Computed values

formula	space group	case	experimental value	theory	result
BaAuZn	P6_3/mmc, No. 194	-	-	DFT-r2SCAN	shear modulus G 10 GPa; Young's modulus E 28 GPa
scheelite-type CaMoO4	-	-	-	DFT-HSE06	optical permittivity ε_opt 3.51; lowest optical phonon frequency at Γ 115 cm^-1; max. Gamma-point phonon frequency (incl. LO/TO splitting) 943 cm^-1
Ti4GaAl5	P4/m, No. 83	-	-	anisotropic Eliashberg theory in r2SCAN	anisotropic Eliashberg Tc (r2SCAN, with any spin-orbit correction) 0.0 K
Bi2In2S5	P-3m1, No. 164	-	-	r2SCAN+rVV10	bulk elastic modulus 42 GPa
Ba2SnSe2S2	Ama2, No. 40	-	-	PBEsol, with the gap widened to HSE06's	ion-clamped dielectric constant (Eg increased to the HSE06 value) 5.0; ε_static (Eg widened to the HSE06 value) 11.6
Rb2PdO2	Immm, No. 71	-	-	DFT-r2SCAN	shear modulus G 26 GPa; Young's modulus E 68 GPa
Mg3CdS4	R-3m, No. 166	(01-15)-oriented surface	-	DFT-r2SCAN	surface energy per unit area 0.58 J m-2
ScZr4N4	I4/m	-	-	DFT-r2SCAN	electrical resistivity due to phonon scattering at 300 K in the direction of highest conductivity (r²SCAN plus any spin-orbit coupling correction) 26.44 uOhm cm
cementite (Fe3C)	-	-	saturation magnetisation = 1.24 T (cementite)	DFT-r2SCAN	max. atomic moment 2.45 μ_B; μ_0M_s 2.11 T; magnitude of the spin polarization at the Fermi level 42 %; E(lowest non-FM order) − E(FM) 130 meV per magnetic atom
Ni2GeO4	Fd-3m	-	-	HSE06, on the structure from r2SCAN+U, of the electrons alone, at long wavelengths	optical birefringence 0.000; optical index n 2.029
K2S5	P2_12_12_1, No. 19	-	density = 2.13 g/cm³	r2SCAN+rVV10	ρ_calc 2.23 g/cm3; formation energy ΔEcp relative to the most competing phases -11 meV per atom; cohesive energy of the solid 3.18 eV per atom
K2PdC2	P-3m1	-	-	DFT-r2SCAN	κph,a (300 K, r2SCAN BTE) 2.09 W/m-K; BTE-calculated b-direction phonon thermal conductivity κph at 300 K in r2SCAN 2.09 W/m-K; c-axis lattice thermal conductivity at 300 K from the Boltzmann transport equation with r2SCAN 15.30 W/m-K; mean free path above which phonons carry half of the heat at 300 K (Boltzmann transport, r²SCAN) 23.5 nm; lattice contribution to the thermal conductivity at 300 K (directional average, single isotope per element, r2SCAN + BTE) 6.61 W/m-K; 4-phonon to total scattering rate ratio for heat-carrying modes (phonon BTE, r2SCAN, 300 K) 21.1 %
Li2ZnSiTe4	I-42m, No. 121	-	-	DFT-r2SCAN	κph,a (300 K, r2SCAN BTE) 6.93 W/m-K; BTE-calculated b-direction phonon thermal conductivity κph at 300 K in r2SCAN 6.93 W/m-K; c-axis lattice thermal conductivity at 300 K from the Boltzmann transport equation with r2SCAN 3.26 W/m-K; mean free path above which phonons carry half of the heat at 300 K (Boltzmann transport, r²SCAN) 56.0 nm; lattice contribution to the thermal conductivity at 300 K (directional average, single isotope per element, r2SCAN + BTE) 5.92 W/m-K; 4-phonon to total scattering rate ratio for heat-carrying modes (phonon BTE, r2SCAN, 300 K) 15.7 %
SrCuO2	Cmcm	-	-	DFT-r2SCAN	heat of formation -1.94 eV per atom
K3Pt4Pb4	I-43m, No. 217	(1 1 0)-oriented surface	-	DFT-r2SCAN	surface energy per unit area 0.48 J m-2
ScNiGe	Pnma, No. 62	(1 0 0)-oriented surface, nonmagnetic calculation	-	DFT-r2SCAN	surface energy per unit area 1.78 J m-2